Computed values

Task: estimate the r2SCAN+rVV10 result for triclinic C<sub>13</sub>H<sub>9</sub>N<sub>5</sub>O<sub>2</sub> [#2].
Answer: number of electrons in occupied 2p states per C atom 2.8, band center ε_2p − E<sub>VBM</sub> of occupied C states -4.93 eV, number of electrons in occupied 1s states per H atom 0.7, band center ε_1s − E<sub>VBM</sub> of occupied H states -6.01 eV, number of electrons in occupied 2p states per O atom 4.4 and band center ε_2p − E<sub>VBM</sub> of occupied O states -3.59 eV

Task: estimate the r2SCAN+rVV10 result for C18H10FeN6Ni [Pnnm].
Answer: bulk modulus B 27 GPa

Q: What does r2SCAN give for cubic Al<sub>2</sub>Ti<sub>6</sub>O [#225]?
A: The formation energy from the elements is -0.91 eV/atom.

Task: estimate the r2SCAN result for triclinic LiHC<sub>2</sub>O<sub>2</sub> [#2].
Answer: average Li Bader charge 0.91 e, average H Bader charge 0.09 e, average C Bader charge 0.85 e and average O Bader charge -1.34 e

Q: What does r2SCAN give for cubic AlNbTa<sub>6</sub> [#200]?
A: The density of states at the Fermi level is 0.76 per eV per atom.

Task: estimate the r2SCAN + SOC result for trigonal Ta<sub>6</sub>Mg<sub>3</sub>O<sub>11</sub> [#164].
Answer: spin-orbit-induced spin splitting in the valence band 0.00 meV, valence-band spin-splitting constant 0.00 eV Å, conduction-electron spin splitting 0.00 meV and conduction-band spin-splitting constant α 0.00 eV Å

Q: What does r2SCAN give for orthorhombic Ir<sub>2</sub>Co<sub>3</sub>Nb<sub>3</sub> [#47]?
A: The mean Bader basin volume V<sub>Bader</sub> of Nb is 12.9 Å3, the mean Bader basin volume V<sub>Bader</sub> of Co is 12.0 Å3 and the mean Bader basin volume V<sub>Bader</sub> of Ir is 19.3 Å3.

Task: estimate the r2SCAN result for perovskite GaLuO<sub>3</sub> [#62].
Answer: modulus of rigidity 96.0 GPa, Young's modulus 249 GPa, Poisson's ratio (μ) 0.30, density 9.12 g/cm3, B 207 GPa and universal anisotropic index 0.20
In experiments on GaLuO3 (phase not stated), the density is 8.8 g/cm³.

Task: estimate the r2SCAN+U result for triclinic Mo<sub>6</sub>Fe<sub>6</sub>LaSr<sub>11</sub>O<sub>36</sub> [#1].
Answer: E<sub>VBM</sub> − E<sub>VBM</sub>(opposite spin) 0.06 eV and energy separation between the spin-up and spin-down conduction band minima 0.54 eV

Q: What does r2SCAN+rVV10 give for Pt2Te3 [R-3c]?
A: The CIELAB lightness L* is 78, the CIELAB a* (+ red, − green) is -5, the CIE 1976 b* coordinate is 1 and the metric chroma C*<sub>ab</sub> is 5.

Task: estimate the r2SCAN result for hexagonal InZr<sub>3</sub>C<sub>2</sub> [#194].
Answer: minimum Zr–C interatomic distance 2.26 Å and minimum Zr–In interatomic distance 3.18 Å

Task: estimate the r2SCAN result for monoclinic Sn<sub>4</sub>Au<sub>2</sub>Pd [#12].
Answer: bulk modulus B 80 GPa

Q: What does r2SCAN+rVV10 shifted to the HSE06 gap give for triclinic NbRb<sub>2</sub>Se<sub>3</sub> [#2]?
A: The principal refractive index at 589 nm (4° from a) is 2.28, the n(589 nm) at 25° from c is 2.42 and the index of refraction at 34° to the b-axis for a wavelength of 589 nm is 2.46.

Q: What does r2SCAN give for Ta2RhAu [I4/mmm]?
A: The optical dielectric constant (real part, 633 nm) is -9.2 and the ε<sub>2</sub> at 633 nm is 26.

Task: estimate the r2SCAN + SOC result for trigonal ThKRbCl<sub>6</sub> [#163].
Answer: spin-orbit-induced spin splitting in the valence band 0.00 meV, valence-band spin-splitting constant 0.00 eV Å, conduction-electron spin splitting 0.00 meV and conduction-band spin-splitting constant α 0.00 eV Å

Task: estimate the r2SCAN result for hcp Ni [#194].
Answer: absorption cross section per particle volume (C<sub>abs</sub>/V) for a small sphere immersed in water, 400 to 700 nm 14 μm²/μm³ and absorption cross section per particle volume (C<sub>abs</sub>/V) for a small sphere immersed in water, 700 to 1350 nm 3.4 μm²/μm³

Q: What does r2SCAN give for orthorhombic RuCoSc [#74]?
A: The volume scaling exponent of the magnetic moment is 1.58 and the B is 156 GPa.

Task: estimate the r2SCAN result for tetragonal Pd<sub>4</sub>Ni<sub>5</sub> [#139].
Answer: average Ni Bader charge 0.21 e and average Pd Bader charge -0.26 e

Q: What does r2SCAN+U give for monoclinic V<sub>4</sub>HgO<sub>10</sub> [#12]?
A: The transport spin polarisation is 100 %.

Task: estimate the r2SCAN result for monoclinic Cr<sub>2</sub>Eu<sub>5</sub>O<sub>12</sub> [#12].
Answer: orbital-resolved DOS at E<sub>F</sub> for Eu 5d (eV⁻¹ per Eu atom) 0.025, orbital-resolved DOS at E<sub>F</sub> for Eu 4f (eV⁻¹ per Eu atom) 0.42, orbital-resolved DOS at E<sub>F</sub> for Cr 3d (eV⁻¹ per Cr atom) 0.75 and orbital-resolved DOS at E<sub>F</sub> for O 2p (eV⁻¹ per O atom) 0.10

Q: What does r2SCAN+rVV10 give for trigonal AlCdCsCl<sub>6</sub> [#149]?
A: The computed E<sub>gap</sub> is 4.94 eV.

Task: estimate the r2SCAN+U result for RaNi4O8 [R-3m].
Answer: energy offset ΔE to the next same-spin valence band 0.09 eV

Q: What does r2SCAN shifted to the HSE06 gap give for triclinic Nb<sub>2</sub>Cu<sub>3</sub>O<sub>8</sub> [#2]?
A: The n(0) is 2.04, the high-frequency dielectric constant is 4.18, the index of refraction at 589 nm is 2.11, the birefringence Δn at long wavelengths is 0.210, the Δn(589 nm) is 0.234 and the Abbe coefficient is 22.

Q: What does r2SCAN give for La2Y3Sc [C2/c]?
A: The atomic volume is 33.5 Å³ per atom.